Simulation summary

Calculations on H-atom loss on electron ionization of gaseous CoH2F (products: CoHF⁺ + H + 2 e⁻) with r2SCAN-D4//ωB97X-D3(BJ) (remark: not checked against measurements; a ground state's spin is unsure; a species has a lower, rearranged form) yield a thermochemical threshold energy at 0 K of 11.25 eV. With HSE, we obtain for O vacancy near the amorphous Al2O3/amorphous InGaZn4O7 interface (6.7 Å into the amorphous InGaZn4O7 from interface 2, total charge +2, reaction: H in the O vacancy + H on a nearby anion → the vacancy + H2) (remark: one path at one site in one model; may include a change elsewhere in the stack; not checked against measurements) a forward barrier of 1.50 eV, a reverse barrier of 0.58 eV and a reaction energy (final less initial state) of 0.92 eV. Calculations on an O atom (bonded to 2 In and 1 Ga at 1.81 to 2.20 Å) in a-InGaZnO4 at a low density of 5.24 g/cm³ (defect-free, quenched sample 5) with LAK on r2SCAN geometries (remark: such values missed their lab check; a learned potential made the glass) yield a quadrupole coupling C_Q of ¹⁷O of 5.14 MHz. With BEEF-vdW on rescaled rev-vdW-DF2 geometries, we obtain for H absorbed interstitially just under the (111) surface of Rh (the most weakly bound atom of an adsorbed layer of 14.2 H atoms/nm² (8 per cell), with the others left on the surface, most stable site 2.15 to 4.3 Å deep) (remark: the same calculation in rev-vdW-DF2 missed its lab check on pure metals) an energy relative to H on the surface of 0.68 eV. With r2SCAN+rVV10, we obtain for one H2 molecule in Si3N4 (amorphous) (at one cell's bottleneck, in a ring of 5 Si and 5 N atoms, centred 1.87 Å from the nearest atom of the undisturbed glass, closest contact H to N 1.94 Å) (remark: not checked against measurements; a learned potential made the glass; for the intact gas, which may also react with the glass) a barrier to permeation (highest point of the easiest path through the glass, relative to the free gas) of 1.94 eV, a barrier to diffusion (highest point of the easiest path through the glass, relative to the lowest site) of 1.95 eV and a zero-point correction to the barrier to permeation of 0.21 eV. With scalar-relativistic PBE0, we obtain for the isolated neutral Te–Bi diatomic system (lowest electronic state found, classical scattering by the repulsive part of the potential, by centre-of-mass energy) (remark: not checked against measurements) a momentum-transfer cross section (at 100 eV) of 6.24 Å², a momentum-transfer cross section (at 300 eV) of 4.08 Å², a momentum-transfer cross section (at 1000 eV) of 2.37 Å² and a momentum-transfer cross section (at 3000 eV) of 1.32 Å². With r2SCAN+rVV10, we obtain for t-phase ZrO2 (space group P42/nmc) with 12.5 cation% Te (stress-free, one quasi-random Zr28Te4O64 cell) (remark: the tetragonal cell is distorted, and is tetragonal only on average; the cell is held, and may deform if free) a mean Born effective charge of Te of 5.29 e, a mean Born effective charge of Zr of 5.47 e and a mean Born effective charge of O of -2.72 e. With PBEsol on r2SCAN+rVV10 geometries, we obtain for a shorted capacitor of polar (Pca21) Hf0.5Zr0.5O2 (001) between Ir(111) electrodes (8 cation planes thick, ordered alloy, fcc Ir strained to fit the film, abrupt single-domain model, polarization counted from cubic fluorite) (remark: the same calculation in r2SCAN+rVV10 missed its lab check; the electrode is strained by up to 6.7%; includes any change in the interface's bonding) a change in the electron barrier on polarization switching (pointing away from the electrode minus toward it) of -0.10 eV. With RPA@PBEsol//r2SCAN+rVV10, we obtain for AlMe3 adsorbed on bare monoclinic HfO2(-111) (coverage 0.76 per nm², intact) (remark: not checked against measurements; counts from the monomer, though the vapour can be largely dimers) an adsorption energy (negative if bound) of -2.10 eV. Calculations on gaseous AlFCl2 (name: dichlorofluoroaluminium) with binary-encounter-Bethe (BEB) theory on Hartree-Fock orbitals with an ωB97M-V threshold (remark: not checked against measurements) yield a total electron-impact ionization cross section at 200 eV of 7.02 Å², a total electron-impact ionization cross section at 500 eV of 4.16 Å² and a total electron-impact ionization cross section at 1000 eV of 2.53 Å². Calculations on one Al atom on a free-standing pristine WSe2 monolayer with the trigonal prismatic 1H structure with rev-vdW-DF2 on r2SCAN+rVV10 geometries (remark: the same calculation in r2SCAN+rVV10 missed its lab check) yield a binding energy (at its deepest site, against the free atom, positive if bound) of 0.89 eV and an energy relative to the free atom (at the transition state for passing through) of 1.67 eV. With r2SCAN+rVV10, we obtain for the reaction O-H* + Hf(OtBu)4 → O-Hf(OtBu)3* + tBuOH (Hf(OtBu)4 = tetrakis(tert-butoxo)hafnium) on OH-terminated amorphous Ta2O5 (4.7 OH nm⁻²) (1.27 nm² cell) (remark: crowded by its periodic images; one patch of a glass that a learned potential made; the slab has a lower form) a Bader charge of the reacting Hf atom at the transition state of 2.69 e.